## ordered LiTe$_{0.5}$S$_{1.5}$ in Cc
mBEEF results
remark: doubtful
hole conductivity effective mass (directional harmonic mean): 0.660 m₀

## CaHgCl$_{2}$ in R$\bar{3}$m
GLLB-SC results
hole conductivity effective mass (directional harmonic mean): 1.512 m₀

## BaGa₂SeSTe₂ in Ama2
r2SCAN results
remark: doubtful
hole conductivity effective mass (directional harmonic mean): 0.635 m₀

## Ba2SrTiSn2O9 in P-3m1
PBEsol results
remark: doubtful
hole conductivity effective mass (directional harmonic mean): 1.059 m₀

## AgAuAlGaSe$_{4}$ in I$\bar{4}$
r2SCAN+rVV10 results
hole conductivity effective mass (directional harmonic mean): 0.266 m₀

## Mg$_{2}$HgI$_{4}$ in R$\bar{3}$m
LDA results
hole conductivity effective mass (directional harmonic mean): 1.585 m₀

## CaZrSe$_{2}$ in P6$_{3}$/mmc
MS1 results
remark: doubtful: the gap is so narrow that the bands may be inverted
hole conductivity effective mass (directional harmonic mean): 0.330 m₀

## Cd$_{2}$Zn$_{5}$Te$_{7}$ in R3m
r2SCAN+D3(BJ)-ATM results
hole conductivity effective mass (directional harmonic mean): 0.309 m₀